{"formula": "tetragonal CuFe2Hf3(110) surface", "sg": "P4/mmm, No. 123", "case": "film 10.9 angstroms in thickness", "xc": "r2SCAN", "electron work function [eV]": 4.2}
{"formula": "LaRuGe", "sg": "P4/nmm", "xc": "r2SCAN", "DOS within ~0.4 eV of E_F [states/eV per atom]": 0.673}
{"formula": "trigonal SnSi6C", "sg": "P3m1, No. 156", "xc": "optB88-vdW", "remark": "doubtful", "DOS within ~0.4 eV of E_F [states/eV per atom]": 0.150}
{"formula": "monoclinic Ag3SbTe4", "sg": "C2/m, No. 12", "case": "As-for-Te substitution (next to 4 Ag and 2 Sb), 1/12 substitution", "xc": "SCAN+rVV10", "DOS within ~0.4 eV of E_F [states/eV per atom]": 0.429}